First-principles data

With r2SCAN meta-GGA, we obtain for hexagonal InPtDy (space group P-62m) a spread of the superconducting gap over the Fermi surface in r2SCAN of 40 %, a coherence length without defects in r2SCAN of 83 nm, a London penetration depth without defects in r2SCAN of 66 nm, a product of λ and the phonons' mean square energy in r2SCAN of 101 meV² and a logarithmic mean energy of the phonons that couple in r2SCAN of 10.0 meV.
With HSEsol, we obtain for hexagonal boron nitride (space group P-6m2) a net magnetic moment of 0.00 μB/atom.
Calculations on rhombohedral cadmium aluminum oxide (space group R-3) with r2SCAN, Reuss's bound at 300 K yield a Reuss bulk modulus at 300 K by r2SCAN of 123.6 GPa.
Calculations on Li3Rh4As (space group R-3m) with r2SCAN meta-GGA yield a formation energy of -0.32 eV/atom.
With r2SCAN meta-GGA, we obtain for orthorhombic nickel monogermanide a density of 8.20 g/cm³, an energy above competing phases of -38 meV/atom, a cohesive energy of 4.53 eV/atom and a states at Fermi level of 0.29 per eV per atom.
Calculations on tetragonal Ta<sub>2</sub>TiO<sub>6</sub> (space group P4<sub>2</sub>/mnm) (double counting: following, kelvin: 600) with PBEsol+DMFT at 600 K yield a magnetic ions' share of the states at the poorer edge of the gap by DMFT, taken as 0 if there is no gap or a wide band sets it of 33 %.
Calculations on tetragonal Ir<sub>2</sub>PtO<sub>6</sub> (space group P4<sub>2</sub>/mnm) with DFT (PBEsol) yield a volume of 10.6 Å³/atom.
Calculations on ZrSn3O8 (space group Pmn21) with Boltzmann equation in r2SCAN yield a share of the lattice thermal conductivity that is tunnelling between modes at 300 K by the Boltzmann equation in r2SCAN of 4.00 %, a ratio of the best direction's lattice thermal conductivity to the worst's at 300 K by the Boltzmann equation in r2SCAN of 1.57, a lattice thermal conductivity in its worst direction at 300 K by the Boltzmann equation in r2SCAN of 20.28 W/(m K), a mean width of the phonons, as a share of their frequency, at 300 K by the Boltzmann equation in r2SCAN of 1.00 % and a mean lattice thermal conductivity in r2SCAN at 300 K of 24.6 W/(m K).